Computed values

An O atom (bonded to 3 Ga at 1.82 to 1.93 Å) (the higher in coupling of 2 such) in amorphous Ga-Zn-O with Ga:Zn = 5:1 (defect-free, quenched sample 3) was studied in DFT-r2SCAN (remark: such values missed their lab check; a learned potential made the glass), where its C_Q(¹⁷O) equals 5.69 MHz and its ηQ equals 0.05.
oxygen vacancy in amorphous indium–gallium–zinc oxide (In:Ga:Zn atomic ratio 2:1:3) (162-atom sample no. 7) was studied in HSE06 (relaxed in HSE06) + transition-state theory with r2SCAN prefactors (remark: a learned potential made the glass; not checked against measurements), where its log10 of the frequency factor D0 for diffusion in cm²/s, charge +2, 100–400 °C equals -1.0.
Within DFT-PBEsol, carbon diffusion in bulk body-centered cubic tantalum (remark: the same calculation in r2SCAN missed its lab check) is found to have an E(substitutional C) − E(most stable C state there) of 3.04 eV and an energy of interstitial C above the most favourable C configuration there of 0.00 eV.
SiHCl3 adsorbed on Ru/Si-terminated CsCl-type RuSi(110) precovered with 2.1 tmm per nm² (0.97 nm² cell, tmm: trimethylenemethane) was studied in rev-vdW-DF2 (remark: it may split as it lands), where its net Bader charge of the adsorbate equals -0.06 e, its Δφ on adsorption equals 0.20 eV and its highest harmonic vibrational frequency of the adsorbate equals 1984 cm^-1.
Within r2SCAN with HSE06 band edges, an Ag interstitial (Ag_i) in ordered Ga0.125Al0.875N (Cm) (an ordered alloy) (remark: a lower state may be missing; less sure for a partly filled d or f shell; an unsure finite-size correction; the host's gap may be too narrow) is found to have a charge-state transition level (2+/1+) referenced to the VBM of 0.66 eV and a charge-state transition level (2+/1+) under the CBM of 4.57 eV.
a wurtzite AlN(0001) thin-film capacitor with its top and bottom Pt(111) electrodes shorted together (8 cation planes thick, fcc Pt strained to fit the film, abrupt single-domain model, with 1 N removed and 1 O added for each outermost cation at its top interface) was studied in r2SCAN+rVV10 (remark: not checked against measurements; an electrode reconstructed; such voltages were far off in lab checks, mostly with the wrong sign), where its built-in bias from the top-minus-bottom electron barrier difference at zero electric displacement equals -1.74 V.
Within r2SCAN+rVV10, initially unpassivated ruthenium (10-10) surface with sulfur adsorbed to an areal density of 17.4 atoms/nm² (0.92 nm² cell) (remark: a rebuilt layer, which a real surface needn't reach; r2SCAN+rVV10's magnetism here may be an artefact) is found to have a mean Bader charge before modification of surface Ru bonded to 1 S of the added atoms of 0.03 e, a mean Bader charge of surface Ru bonded to 1 added S, after modification of 0.08 e, an avg. Ru-Ru back bond length, surface before modification, intact bonds, surface Ru with 1 added S of 2.663 Å and an avg. Ru-Ru back bond length, modified surface, intact bonds, surface Ru with 1 added S of 2.668 Å.
Within r2SCAN on r2SCAN+rVV10 geometries, the adsorbed product of the step O-Mg(C5H5)* + O3 → O-Mg(C5H5O3)* (earlier: MgCp2 binds at O-H and loses Cp as CpH) on hydroxylated MgO(111), with 13.1 bridging OH per nm² (coverage 1.09 per nm²) (remark: the product may have lower forms) is found to have a vacuum level (VL) shift due to the adsorbate, referenced to the adsorbate-free surface of 2.76 eV.
Cl_O in amorphous In-Ga-Zn-O (In:Ga:Zn = 2:3:1) was studied in HISS (remark: a learned potential made the glass; not checked against measurements; the sites that gave a value needn't be typical), where its RMS deviation of the O vacancy filling reaction energy from its site average (source ½Cl2, q = 0 unfilled and +1 filled, electron chemical potential at the CBM) equals 0.69 eV and its RMS deviation of the O vacancy filling reaction energy from its site average (source ½Cl2, q = +2 unfilled and +1 filled, electron chemical potential at the CBM) equals 0.60 eV.
Within transition-state theory on HSE06-D3(BJ)//r2SCAN+rVV10 with a ωB97M-V cluster correction, the reaction Si3H8(g) → Si3H7* + H* (dissociative adsorption) at the two atoms of one dimer (bare Ge and bare Ge) on 2×1-reconstructed Ge(001), otherwise H-terminated (2.56 nm² cell) (remark: r2SCAN+rVV10 missed its lab check on barriers) is found to have a log10 of the reaction rate per free site in s⁻¹ from the gas at 1 Torr and 300 °C of 1.0, a log10 of the reaction rate per free site in s⁻¹ from the gas at 1 Torr and 400 °C of 0.8, a log10 of the reaction rate per free site in s⁻¹ from the gas at 1 Torr and 500 °C of 0.8, a log10 of the rate constant in s⁻¹ from the adsorbed state at 300 °C of 6.8, a log10 of the rate constant in s⁻¹ from the adsorbed state at 400 °C of 7.6 and a log10 of the rate constant in s⁻¹ from the adsorbed state at 500 °C of 8.1.
Within DFT-HSE06, the Hf-Ge pair (HfAl–GeAl) in wurtzite AlN (charge +1, spin 1/2, about C1 symmetry, nucleus: Al with 4 N at 1.88 to 1.90 Å, 5.3 Å from the atom with the most spin) (remark: this charge is never the stable one; the isotropic part lacks core polarization) is found to have an isotropic hyperfine parameter a for ²⁷Al of 17.3 MHz and a ²⁷Al anisotropic hyperfine constant b (A∥ = a + 2b) of 0.94 MHz.
Within r2SCAN+rVV10//rev-vdW-DF2, the reaction Al(dmap)I2* → AlI2* + dmap* on Al/Cu-terminated η2-CuAl(001) (axes b < c < a) (dmap: 1-dimethylamino-2-propoxide) (remark: the same calculation in rev-vdW-DF2 missed its lab check) is found to have a forward activation barrier from the adsorbed reactant of 0.99 eV and a transition-state energy relative to the gas-phase reactant of -1.60 eV.
gaseous Re((CH3)3CNH)Cl4 was studied in ωB97X-D3(BJ), where its net dipole moment equals 5.08 D.
Within PBEsol ΔSCF on HSE06 geometries, an N atom (bonded to 3 Si at 1.72 to 1.73 Å; 2.8 Å from the defect's centre; 3.5 Å into the amorphous Si3N4 from the interface at the Ga face (0001) of GaN) at an N vacancy (charge +3; 5.1 Å into the amorphous Si3N4 from the interface at the Ga face (0001) of GaN) in a stack of Si3N4/GaN (polar faces) (remark: atoms' shifts narrowly missed their lab check; one small model of the interface; includes a wider rearrangement of the stack; a lower structure may be missing; includes this model's interface dipole) is found to have a N 1s binding energy minus its average over interior sites of the GaN without the defect of 1.18 eV, an initial-state N 1s CLS vs. the mean line of the defect-free GaN interior of 0.32 eV and a ΔEB(N 1s), final-state component, referred to the average line inside the GaN in the defect-free structure of 0.86 eV.
The reaction CH3* + H* → CH4(g) (recombinative desorption) at the two atoms of one dimer (Si-CH3 and Si-H) on otherwise H-covered 3C-SiC(001)-2×1 (1.52 nm² cell) was studied in transition-state theory on HSE06-D3(BJ)//r2SCAN+rVV10 (remark: r2SCAN+rVV10 missed its lab check on barriers; a higher saddle may lie on the way; other bonds change too), where its log₁₀ of the first-order rate constant for barrier crossing at 1100 °C, in s⁻¹ equals 1.0, its log₁₀ of the first-order rate constant for barrier crossing at 1350 °C, in s⁻¹ equals 3.0 and its log₁₀ of the first-order rate constant for barrier crossing at 1600 °C, in s⁻¹ equals 4.5.
The recoil ejection of ZnCl from the surface of HCl-modified a-InGaZnO4 (6.0 HCl per nm² added to the bare surface) (kick along the outward normal to the group ZnCl as a whole, which has 1 Zn-O and 2 Zn-Cl bonds to the surface and whose Zn lies 1.76 Å below the highest atom, 1.16 nm² cell at 0 K, one trajectory after a recoil of 4.814 eV, the departing fragment being the kicked atoms with any ligands that hung on them, less any that have broken away) was studied in r2SCAN molecular dynamics (remark: may be off, as the trajectory didn't conserve energy well; a learned potential made the glass), where its kinetic energy of the leaving fragment in the normal direction, t = 181.3 fs equals 0.46 eV and its kinetic energy of the leaving fragment in the normal direction, t = 245.8 fs equals 0.24 eV.
GaAs (F-43m) with Ti replacing 3.12% of the Ga atoms (6.9×10²⁰ cm⁻³) (periodic array of neutral dopants, at the undoped r2SCAN lattice, site symmetry -42m, no spin-orbit coupling) was studied in DFT-r2SCAN (remark: not checked against measurements; another form is close in energy, and other methods may prefer it), where its energy separation of the L valley from the lowest conduction band minimum in the undoped crystal equals 0.409 eV and its Δ(EL − Ec) of the L conduction valley on doping equals -0.024 eV.
An In atom (bonded to 6 O at 2.03 to 2.35 Å) in amorphous phase of In-Ga-Zn-O with 5:1:6 cation stoichiometry (defect-free, quenched sample 5) was studied in DFT-r2SCAN (remark: such values missed their lab check, which had only other elements; a learned potential made the glass), where its quadrupole coupling constant C_Q of ¹¹⁵In equals -216 MHz and its ηQ equals 0.83.
Within transition-state theory on PBE0-D3(BJ) on r2SCAN+rVV10 geometries, one H2 molecule in amorphous Hf2Si2O5N2 network (remark: not checked against measurements; a learned potential made the glass; uncertain by an order of magnitude or more; a real film may be far more permeable; in some cells what the saddle joins is unconfirmed, or the barrier is only a lower bound for its path) is found to have a log10 of the permeation coefficient in mol/(m·s·Pa) (low-pressure limit, 25 °C, median of 5 cells) of -31.7, a log10 of the permeation coefficient in mol/(m·s·Pa) (low-pressure limit, 200 °C, median of 5 cells) of -25.0, a log10 of the permeation coefficient in mol/(m·s·Pa) (low-pressure limit, 400 °C, median of 5 cells) of -21.6 and a log10 of the permeation coefficient in mol/(m·s·Pa) (low-pressure limit, 900 °C, median of 5 cells) of -18.1.
Within LAK on r2SCAN geometries, Cl-doped Zn2SnO4 (P4122), 6.25% Cl_O, 3.1×10²¹ cm⁻³ (periodic array of neutral dopants, site beside 3 Zn and 1 Sn, at the undoped r2SCAN lattice, no spin-orbit coupling) (remark: the same calculation in HSE06 missed its lab check) is found to have a calculated doped-minus-undoped band gap difference using the host-like band edges of 0.073 eV.
Within PBE0-D3(BJ)//ωB97X-D3(BJ), the gas-phase ion-pair formation e⁻ + Y(NH2)(NEtMe)2 → Y(NEtMe)2⁺ (rearranged) + NH2⁻ + e⁻ (remark: not checked against measurements) is found to have a thermodynamic threshold energy at 0 K of 8.31 eV.
Within LAK on r2SCAN geometries, an O atom (bonded to 3 In; to 4 In without the defect; 3.74 Å from the defect) at interstitial H (charge +1; as a hydroxyl; nearest metals Ga at 2.4 Å, Zn at 2.5 Å, Ga at 2.7 Å, Zn at 2.8 Å and In at 2.9 Å) in amorphous phase of In-Ga-Zn-O with 1:1:2 cation stoichiometry (remark: such values missed their lab check; a learned potential made the glass) is found to have a C_Q(¹⁷O) of -3.43 MHz.
Within DFT-r2SCAN, a Zn atom (bonded to 4 O; 3.81 Å from the defect) at an O vacancy holding one H (charge +1; as H on metal; the missing O was bonded to 1 Ga and 3 Zn; nearest metals Ga at 1.8 Å, Zn at 2.3 Å, Zn at 2.4 Å, Zn at 2.5 Å and Zn at 3.6 Å) in amorphous Ga-Zn oxide (Ga:Zn = 1:2) (remark: such values missed their lab check; a learned potential made the glass) is found to have a nuclear quadrupole coupling constant C_Q of ⁶⁷Zn of 15.7 MHz and a ηQ of 0.35.
V,N-codoped polar orthorhombic ZrO2 (Pca2₁) with V on 6.25% of cation sites and N on 3.12% of anion sites (stress-free, one quasi-random Zr30V2O62N2 cell, uniform polarization reversal with oxygen crossing the cation planes, through Pbcm) was studied in DFT-PBEsol (remark: the same calculation in r2SCAN+rVV10 missed its lab check; real films switch at far lower fields), where its intrinsic coercive field for forward switching, from the steepest slope of the energy path equals 13.6 MV/cm and its intrinsic Ec from the steepest slope of the path (backward) equals 13.5 MV/cm.
Within HSE06 on r2SCAN geometries, interstitial Na at the threading edge (a-type) dislocation in GaN (P6_3mc) (Burgers vector 1/3⟨11-20⟩, line along [0001], glide plane (1-100), core structure: 5/7 ring, one defect per 10.4 Å of line) (remark: the same calculation in r2SCAN missed its lab check in Si) is found to have a binding energy to the dislocation (positive = attractive) at a Fermi level 1.6 eV above the VBM of 3.27 eV and a binding energy to the dislocation (positive = attractive) at a Fermi level 2.8 eV above the VBM of 4.62 eV.
Si2Cl6* → SiCl2SiCl3* + Cl*, Ni/Si-terminated NiSi(111), 1.9 Me-amd nm⁻² precoverage (1.54 nm² cell, Me-amd: N,N'-dimethylacetamidinate) was studied in RPBE//rev-vdW-DF2 (remark: the search may have missed a lower arrangement of the layer), where its transition-state energy relative to the gas-phase reactant equals 1.49 eV.
Within r2SCAN on PBEsol geometries, randomly placed Re atoms on Al sites in RuAl (Pm-3m) (2.8 per 100 lattice sites, or 6% of the Al sites) is found to have a density of states at the Fermi level of 0.69 states/(eV atom).
Within DFT-HSE06, a Na interstitial (Na_i) in bixbyite In2O3 (Ia-3) (charge +1) is found to have an on-site force constant of Na along the softest direction of 8.4 eV/Å², an on-site force constant of Na along the intermediate principal axis of 8.9 eV/Å² and a maximum principal value of the onsite force-constant tensor Φii of the sodium atom of 8.9 eV/Å².
Within DFT-PBEsol, the band of the O-H stretch of hydrogen-bonded OH bonded to Si (one mode per cell) at the reacting site after the step O-SiMe3* + InMe3 → O-InMe2* + SiMe4 (earlier: SiMe3(NMe2) binds at O-H and loses NMe2 as HNMe2) on α-cristobalite SiO2(101) with 4.9 single silanols per nm² (1.6 nm² cell) (remark: such values missed their lab check in r2SCAN+rVV10; another conformer than in r2SCAN+rVV10; the product may have lower forms) is found to have a band position (harmonic approximation) of 3141 cm^-1.
Within r2SCAN on HSE06 geometries, a Pd atom occupying a Zr lattice site (PdZr) in monoclinic ZrO2 (P2_1/c) (charge -3, spin 1/2, about C1 symmetry, nucleus: Zr with 7 O at 1.96 to 2.31 Å, 3.69 Å from the atom with the most spin) (remark: hardly checked against measurements for such a metal; the isotropic part lacks core polarization; in a test radical the isotropic part was over 25% off the all-electron value) is found to have a Zr-91 spin-dipolar hyperfine constant A_dip (A∥ = A_iso + 2A_dip) of 0.61 MHz.
Within LAK with a full core hole on r2SCAN geometries, an O atom (neighbours Zn at 1.91 Å (which has 4 O), Zn at 1.94 Å (4 O), In at 2.13 Å (6 O)) in amorphous In-Zn-O with In:Zn = 2:1 (defect-free, quenched sample 3, rearranged to a lower form, 1 eV broadening, energy scale calibrated to ZnO's measured peak) (remark: not checked against measurements; a learned potential made the glass) is found to have a cross section at the 1st of 2 maxima in the O K-edge NEXAFS spectrum of 0.98 Mb and an O K-edge absorption cross section at the 2nd of 2 peaks of 0.64 Mb.
Within DD-r2SCAN, Pt on Si's site next to Sb on Si's site in diamond cubic Si (Fd-3m) (in its lowest form at each charge) (remark: the spin is unsure) is found to have a charge-state transition level (0/1-) referenced to the VBM of 0.93 eV, a ∂(ε(0/-1) − E_VBM)/∂P of 0 meV/GPa and a rate of change with pressure of EC − ET for the (0/-1) level of -17 meV/GPa.